Computed values

When La2AsTe (R-3m) is calculated with r²SCAN, the volume is 32.0 Å³/atom.
When LaCo2GeP (I4mm) is calculated with r²SCAN, the volume is 16.3 Å³/atom.
When Na2YBiTe4 (P2/m) (+1% biaxial strain in the (100) plane) is calculated with PET-OMAD-S+D3(BJ) (machine-learned potential), the volume is 29.7 Å³/atom.
We ran PBEsol on Cd3HgSTe3 (P3m1) (under uniaxial strain of -1% in the [11-20] direction) and found that its volume is 31.7 Å³/atom.
When NbAu4 (I4/m) (under uniaxial strain of -1.6% in the [001] direction) is calculated with vdW-DF-cx, the volume is 17.2 Å³/atom.
We ran PBEsol on MgB2C2 (Pnnm) (under 15 GPa pressure) and found that its volume is 8.2 Å³/atom.
We ran SevenNet-0+D3(BJ) (machine-learned potential) on Bi3SbS4Br4 (P1) (+1.2% biaxial strain parallel to (100)) and found that its volume is 27.2 Å³/atom.
When TaNb (Cmme) is calculated with AM05, the volume is 17.5 Å³/atom.